compound & space group & method & result \\
\hline
YZn₃As₃ & P6₃/mmc & DFT (r2SCAN) & hole effective mass mh* in the (001) plane 0.32 m_0; effective hole mass along the crystallographic c axis 0.73 m_0 \\
RaBi₂O₄ & C2/m & r2SCAN+rVV10 & effective mass of holes in the b direction 1.2 m_0; effective hole mass along a direction tilted 3° from the normal to the b–c plane 2.4 m_0; hole band mass in a direction inclined at 3° to [001] 5.6 m_0 \\
BaPtH₆ & R3̄m & DFT (r2SCAN) & hole effective mass mh* in the (001) plane 1.1 m_0; effective hole mass along the crystallographic c axis 0.71 m_0 \\
Rb₃Sm₂AcTe₆ & C2/m & r2SCAN+rVV10 & a-axis hole effective mass 0.47 m_0; effective mass of holes in the b direction 0.48 m_0; effective mass of holes along c* 2.5 m_0 \\
Ca₃La₂PuN₆ & C2/m & DFT (r2SCAN) & effective mass of holes in the b direction 2.4 m_0; mh at 2° to [100] 3.0 m_0; hole effective mass at 2° from the c* axis 22 m_0 \\
C₈H₁₈N₄O₄ & P2₁/c & r2SCAN+rVV10 & effective hole mass along a direction tilted 2° from the normal to the b–c plane 4.3 m_0; effective mass of holes in the b direction 25 m_0; hole band mass in a direction inclined at 2° to [001] 32 m_0 \\
Na₃NiCr₃S₈ & R3̄m & DFT (r2SCAN) & hole effective mass mh* in the (001) plane 2.0 m_0; effective hole mass along the crystallographic c axis 31 m_0 \\
C18H17N3 & P-1 & r2SCAN+rVV10 & mh* at 20° from [011̄] 1.9 m_0; mh* at 19° from [011] 6.8 m_0 \\
CrP3O9 & Cc & r2SCAN+U & effective hole mass along a direction tilted 12° from the normal to the b–c plane 2.4 m_0; effective mass of holes in the b direction 18 m_0; hole band mass in a direction inclined at 12° to [001] 28 m_0 \\
C₂₂H₂₈MgN₂O₁₀ & P1̄ & r2SCAN+rVV10 & mh at 21° to [100] 2.7 m_0; [101̄] hole mass 4.1 m_0 \\
AlAm₃O₆ & Cmc2₁ & DFT (r2SCAN) & a-axis hole effective mass 2.2 m_0; effective mass of holes in the b direction 4.2 m_0; effective hole mass along the crystallographic c axis 6.3 m_0 \\
ZnNiAl₄O₈ & R3m & r2SCAN+U & hole effective mass mh* in the (001) plane 6.5 m_0; effective hole mass along the crystallographic c axis 0.92 m_0 \\
BiTiO3Cl & C2/m & r2SCAN+rVV10 & effective mass of holes in the b direction 2.0 m_0; hole effective mass at 16° from the c* axis 4.4 m_0; mh at 16° to [100] 9.4 m_0 \\
BaCaAsF & P4/nmm & r2SCAN+rVV10 & hole effective mass mh* in the (001) plane 3.1 m_0 \\
C₁₆H₁₂N₄O₂₂Rb₂U & P1̄ & r2SCAN+U & mh* at 16° from [011̄] 5.5 m_0; mh* at 10° from [11̄1̄] 21 m_0 \\
K3I2Br & Immm & r2SCAN+rVV10 & a-axis hole effective mass 0.87 m_0; effective mass of holes in the b direction 3.7 m_0; effective hole mass along the crystallographic c axis 4.4 m_0 \\
Zr2N2Te & Immm & DFT (r2SCAN) & effective mass of holes in the b direction 0.34 m_0; a-axis hole effective mass 1.1 m_0; effective hole mass along the crystallographic c axis 6.6 m_0 \\
BaCr(BO₃)₂ & P1̄ & r2SCAN+U & mh at 9° to [100] 1.7 m_0; mh* at 30° from [11̄0] 3.0 m_0; hole effective mass at 13° from the c* axis 10 m_0 \\
Na4InRh3O8 & R-3m & DFT (r2SCAN) & hole effective mass mh* in the (001) plane 2.7 m_0; effective hole mass along the crystallographic c axis 6.8 m_0 \\
CdMn(CO₃)₂ & R3̄ & r2SCAN+U & hole effective mass mh* in the (001) plane 5.3 m_0; effective hole mass along the crystallographic c axis 18 m_0 \\
C₁₄H₂₀N₂O₂S & P2₁ & r2SCAN+rVV10 & effective mass of holes in the b direction 3.4 m_0; effective hole mass along a direction tilted 6° from the normal to the b–c plane 6.5 m_0; hole band mass in a direction inclined at 6° to [001] 19 m_0 \\
SrBi₂PtO₆ & R3 & DFT (r2SCAN) & hole effective mass mh* in the (001) plane 3.1 m_0; effective hole mass along the crystallographic c axis 3.5 m_0 \\
CsGa(SO₄)₂ & P3̄ & DFT (r2SCAN) & hole effective mass mh* in the (001) plane 5.7 m_0; effective hole mass along the crystallographic c axis 3.3 m_0 \\
C12H8CdN2O4S & P-421m & r2SCAN+rVV10 & hole effective mass mh* in the (001) plane 1.4 m_0 \\